With RPBE, we obtain for $\mathrm{Ge_{Ni}}$ in nickel disilicide (Fm-3m) (remark: not checked against measurements; the real crystal may never be dilute in its defects) a formation energy relative to the most stable Ge site in the extreme Ni-rich limit, where a native defect has zero formation energy of 2.45 eV, a formation energy relative to the most stable Ge site in the extreme Si-rich limit, where a native defect has zero formation energy of 0.48 eV and a relative formation energy of Ge (most stable site = 0) at chemical potentials midway between the two limits of 1.46 eV.
With r2SCAN, we obtain for $\mathrm{Ge_{Mo}}$ in trimolybdenum silicide (Pm-3n) (remark: not checked against measurements) a formation energy relative to the most stable Ge site in the extreme Mo-rich limit, where a native defect has zero formation energy of 3.99 eV, a formation energy relative to the most stable Ge site in the extreme Si-rich limit, where a native defect has zero formation energy of 0.09 eV and a relative formation energy of Ge (most stable site = 0) at chemical potentials midway between the two limits of 2.04 eV.
Calculations on Ge on Ti's site in TiSi2 (Cmcm) with RPBE (remark: not checked against measurements) yield a formation energy relative to the most stable Ge site in the extreme Ti-rich limit, where a native defect has zero formation energy of 4.38 eV, a formation energy relative to the most stable Ge site in the extreme Si-rich limit, where a native defect has zero formation energy of 1.10 eV and a relative formation energy of Ge (most stable site = 0) at chemical potentials midway between the two limits of 2.74 eV.
Calculations on Ge on Ni's site in Ni2Si (Pnma) (the 4c Ni site whose nearest neighbor is Si at 2.29 Å) with r2SCAN (remark: not checked against measurements) yield a formation energy relative to the most stable Ge site in the extreme Ni-rich limit, where a native defect has zero formation energy of 3.61 eV, a formation energy relative to the most stable Ge site in the extreme Si-rich limit, where a native defect has zero formation energy of 0.25 eV and a relative formation energy of Ge (most stable site = 0) at chemical potentials midway between the two limits of 1.93 eV.
With RPBE, we obtain for $\mathrm{Ge_{Co}}$ in cobalt disilicide (Fm-3m) (remark: not checked against measurements) a formation energy relative to the most stable Ge site in the extreme Co-rich limit, where a native defect has zero formation energy of 1.21 eV, a formation energy relative to the most stable Ge site in the extreme Si-rich limit, where a native defect has zero formation energy of 0.00 eV and a relative formation energy of Ge (most stable site = 0) at chemical potentials midway between the two limits of 0.54 eV.
With r2SCAN, we obtain for $\mathrm{Ge_{Si}}$ in zirconium disilicide (Cmcm) (Wyckoff 4c site of Si, shortest interatomic distance 2.60 Å (to Si)) (remark: not checked against measurements) a formation energy relative to the most stable Ge site in the extreme Zr-rich limit, where a native defect has zero formation energy of 0.00 eV, a formation energy relative to the most stable Ge site in the extreme Si-rich limit, where a native defect has zero formation energy of 0.00 eV and a relative formation energy of Ge (most stable site = 0) at chemical potentials midway between the two limits of 0.00 eV.
Calculations on $\mathrm{Ge_{Ti}}$ in titanium monosilicide (Pnma) with r2SCAN (remark: not checked against measurements) yield a formation energy relative to the most stable Ge site in the extreme Ti-rich limit, where a native defect has zero formation energy of 6.86 eV, a formation energy relative to the most stable Ge site in the extreme Si-rich limit, where a native defect has zero formation energy of 0.00 eV and a relative formation energy of Ge (most stable site = 0) at chemical potentials midway between the two limits of 3.35 eV.
With PBEsol, we obtain for $\mathrm{Ge_{Co}}$ in cobalt monosilicide (P2$_1$3) (remark: not checked against measurements; may not be converged with the cell's size) a formation energy relative to the most stable Ge site in the extreme Co-rich limit, where a native defect has zero formation energy of 5.20 eV, a formation energy relative to the most stable Ge site in the extreme Si-rich limit, where a native defect has zero formation energy of 1.12 eV and a relative formation energy of Ge (most stable site = 0) at chemical potentials midway between the two limits of 3.16 eV.